Simulation summary

formula, symmetry, system, functional, remark, result, experiment
MnTiN2, P63/mmc, -, SevenNet-l3i5 (machine-learned potential), not the ground state, lowest optical phonon at the zone centre (negative if imaginary) 82.25 cm⁻¹, -
W2S3Se, No. 25, -, GFN1-xTB (tight binding), -, lowest optical phonon at the zone centre (negative if imaginary) 22.96 cm⁻¹, -
NaLiIn2Se4, No. 20, -, DFT (PBEsol), -, lowest optical phonon at the zone centre (negative if imaginary) 14.61 cm⁻¹, -
PdFe, No. 12, -, PET-OMat-S (machine-learned potential), -, lowest optical phonon at the zone centre (negative if imaginary) 124.6 cm⁻¹, -
HgZnSe2, P3m1, +3% shear strain between [11-20] and [1-100], Stillinger-Weber (force field), -, lowest optical phonon at the zone centre (negative if imaginary) 55.83 cm⁻¹, -
L10 iron platinum, -, +1% (001) biaxial strain, DFT-LDA, -, lowest optical phonon at the zone centre (negative if imaginary) 169.3 cm⁻¹, -
HgCdSTe, No. 156, -, MACE-MPA-0 (machine-learned potential), -, lowest optical phonon at the zone centre (negative if imaginary) 26.73 cm⁻¹, -
CoNiTe2, R-3m, -, PET-OMat-S (machine-learned potential), -, lowest optical phonon at the zone centre (negative if imaginary) 88.65 cm⁻¹, -
PbSrTi2O6, No. 99, lattice fixed to that of BaSrTi2O6, DFT (PBE), -, lowest optical phonon at the zone centre (negative if imaginary) -107.5 cm⁻¹; mean electronic relative permittivity 6.490; long-wavelength refractive index (mean over directions) 2.547; birefringence (extraordinary less ordinary index) -0.179, "Pb0.5Sr0.5TiO3 (alloy): refractive index 2.27 (film, at 532 nm)"
CoNi3B2, No. 42, -, PET-OMat-S (machine-learned potential), -, lowest optical phonon at the zone centre (negative if imaginary) 132.2 cm⁻¹, -
Hf2ZrSe6, P-31m, at 6 GPa, PBE+D3(BJ), -, lowest optical phonon at the zone centre (negative if imaginary) 73.42 cm⁻¹, -
VW3, No. 65, +1.6% (010) biaxial strain, r2SCAN meta-GGA, -, lowest optical phonon at the zone centre (negative if imaginary) 90.39 cm⁻¹, -
Bi2FeAlO6, No. 123, -, MACE-MPA-0 (machine-learned potential), -, lowest optical phonon at the zone centre (negative if imaginary) -256.1 cm⁻¹, -
Ba2ZrSnO6, No. 225, -, DFT (PBEsol), doubtful, lowest optical phonon at the zone centre (negative if imaginary) 17.61 cm⁻¹, -
hcp magnesium metal, -, "-2.4% (11-20) biaxial strain, out-of-plane dimension fixed", vdW-DF-cx, -, lowest optical phonon at the zone centre (negative if imaginary) 153.8 cm⁻¹, -
fluorite-type stannic oxide, No. 225, lattice fixed to that of ZrO2, MACE-MPA-0 (machine-learned potential), -, lowest optical phonon at the zone centre (negative if imaginary) 274.9 cm⁻¹, -